Calculated properties

O₆SbSr₃ [R-3, no. 148], point defect Y_Sr (site 1 of 2), 1 of 12 replaced by r2SCAN → substitution energy E_sub -4.94 eV
GeHfTa [I4/mmm, no. 139], point defect Pb_Ge, 1 of 10 replaced by MACE-MPA-0 (machine-learned potential) → substitution energy E_sub 2.23 eV
Al₃Pd [P2₁/m, no. 11], point defect Zn_Al (3-fold site), 1 of 36 replaced by vdW-DF2 (remark: doubtful: it includes the strain energy of another functional's geometry) → substitution energy E_sub 0.08 eV
germanium-III, point defect Pb_Ge (site 1 of 2), 1 of 48 replaced by PBEsol → substitution energy E_sub 0.85 eV
Bi₄SbScTe₉ [Cm, no. 8], point defect Ge_Bi (site 3 of 4), 1 of 12 replaced by r2SCAN+D3(BJ) → substitution energy E_sub 0.89 eV
C54-titanium disilicide, point defect Ag_Ti, 1 of 12 replaced by r2SCAN-L (remark: doubtful: it includes the strain energy of another functional's geometry) → substitution energy E_sub 3.63 eV
Al₆CoCu₃ [P3m1, no. 156], point defect Si_Al (site 6 of 6), 1 of 18 replaced by AM05 (remark: doubtful: it includes the strain energy of another functional's geometry) → substitution energy E_sub 0.63 eV
Nb2Ni2GeSi [P4mm], Ta substituting for Nb (next to 4 Ge, 4 Nb, 4 Ni and 1 Si), 1 in 8 by MACE-MPA-0 (machine-learned potential) → substitution energy E_sub 0.30 eV
alpha-GeSe [Pnma], Bi substituting for Se, 1 in 16 by rVV10 → substitution energy E_sub 1.72 eV
beta-tellurium trioxide, point defect In_Te, 1 of 8 replaced by PET-OMat-S+D3(BJ) (machine-learned potential) → substitution energy E_sub 3.61 eV
F₆Na₂Ru [P-31m, no. 162], point defect Rb_Na, 1 of 6 replaced by PET-OMat-S (machine-learned potential) → substitution energy E_sub 0.41 eV
Cr₃Ta₄ [Cmmm, no. 65], point defect Nb_Ta (15-fold site), 1 of 16 replaced by PBEsol → substitution energy E_sub 0.15 eV
AlIn₃Se₆ [Cm, no. 8], point defect Zr_In (4-fold site), 1 of 12 replaced by PET-OMat-S (machine-learned potential) (remark: doubtful: it includes the strain energy of another functional's geometry) → substitution energy E_sub -2.02 eV
hexagonal BTO [P6₃/mmc, no. 194], point defect S_O (site 1 of 2), 1 of 18 replaced by HSE06 → substitution energy E_sub 3.47 eV
Ca2AgSi3 [Fmmm], As substituting for Si (site 2 of 2), 1 in 12 by r2SCAN+SOC (remark: doubtful: it includes the strain energy of another functional's geometry) → substitution energy E_sub -0.30 eV
AsLa₄S₂Sn [P2/m, no. 10], point defect Si_As, 1 of 4 replaced by HSE06 → substitution energy E_sub 2.19 eV